* a free-standing (101) film of 12 cation layers cut from polar orthorhombic (Pca21) Hf0.5Zr0.5O2, polar axis c, Hf and Zr in alternate planes, bare: PBEsol on r²SCAN+rVV10 geometries (remark: not checked against measurements; it may have no barrier to the lower form; only metastable) vacuum level at the polarization's positive face minus that at its negative face -3.07 eV
* freestanding HfO2 membrane with (011) faces and 8 cation layers, derived from the polar oIII polymorph (Pca2_1), polar axis c, with 3 HCl taken up on each face per 37 Å² cell: r²SCAN on r²SCAN+rVV10 geometries (remark: not checked against measurements; it may have no barrier to the lower form; sensitive to the arrangement of H; only metastable) vacuum level at the polarization's positive face minus that at its negative face -0.58 eV
* freestanding ZrO2 membrane with (001) faces and 6 cation layers, derived from the polar oIII polymorph (Pca2_1), polar axis c, 1×2 cell, with 1 × (OH⁻ added on the positive face and H⁺ added on the negative face) per 53 Å² cell: r²SCAN+rVV10 (remark: not checked against measurements; sensitive to the arrangement of H) vacuum level at the polarization's positive face minus that at its negative face 1.21 eV